Crystal; Symmetry; Case; Theory; Result
HfTiSi2O8; Cmmm; 2 + 2 superlattice; AM05; electron effective mass m* 0.84 mₑ
ordered InAs0.25P0.25Sb0.5; Pm; superlattice with a 1 + 1 repeat; SevenNet-0 (machine-learned potential); atomic volume 32 Å³ per atom
Ag1 Co3; P63/mmc; -; PET-OMat-S (machine-learned potential); "shear modulus (VRH average) 35.95 GPa; E_Hill 99.66 GPa; elastic constant C11 169.0 GPa; elastic constant C12 138.7 GPa; elastic constant C13 106.3 GPa; elastic constant C33 285.8 GPa"
Pd4SiGe3; Pm; -; r2SCAN; mean bond length at the Pd site for 10-fold coordination 2.723 angstrom